formula; space group; method; E_form [eV/atom]
TaMo2GaB4; Pmmm; r2SCAN; -0.49